First-principles data

| Crystal | Symmetry | System | Method | Result |
|---|---|---|---|---|
| Sn3GeSi2 | P3m1 | +1% biaxial strain in the (10-10) plane, other dimensions held | DFT (PBE) | mean distance to the nearest neighbour 2.586 Å; shortest distance from Sn to its first shell of neighbours 2.651 Å; longest distance from Sn to its first shell of neighbours 2.895 Å |
| Cr3AlB4 | Pmmm | +3% uniaxial strain along [010], other dimensions held | DFT (PBEsol) | mean distance to the nearest neighbour 1.962 Å; shortest distance from B to its first shell of neighbours 1.738 Å; longest distance from B to its first shell of neighbours 1.759 Å |
| SC16 gallium monoarsenide | - | - | DFT-LDA | mean distance to the nearest neighbour 2.419 Å; lattice constant a 6.890 Å; mean distance from the Ga site to its 4 nearest neighbours 2.467 Å |
| trigonal SnSi2 | P-3m1, no. 164 | on the lattice of GeSi2 | DFT (PBEsol) | mean distance to the nearest neighbour 2.320 Å; mean distance from the Sn site to its 4 nearest neighbours 2.435 Å |
| orthorhombic Nb2Hf2ZrN5 | Imm2, no. 44 | on the lattice of ZrRu2Nb2N5 | DFT (PBE) | mean distance to the nearest neighbour 2.184 Å; mean distance from the Hf site to its 6 nearest neighbours 2.199 Å |
| VTe2 (vanadium(IV) telluride) | - | two-dimensional structure | DFT (PBE) | mean distance to the nearest neighbour 2.705 Å; height between the outermost atoms 3.472 Å; lattice constant a 3.592 Å; mean distance from the V site to its 6 nearest neighbours 2.705 Å |
| KCu4Se3 | P4/mmm | +2.4% uniaxial strain along [100], other dimensions held | r2SCAN meta-GGA | mean distance to the nearest neighbour 2.569 Å; shortest distance from Cu to its first shell of neighbours 2.419 Å; longest distance from Cu to its first shell of neighbours 2.840 Å |
| B4 magnesium monoxide | - | +2% biaxial strain in the (10-10) plane, other dimensions held | DFT (PBE) | mean distance to the nearest neighbour 2.013 Å; shortest distance from O to its first shell of neighbours 2.013 Å; longest distance from O to its first shell of neighbours 2.028 Å |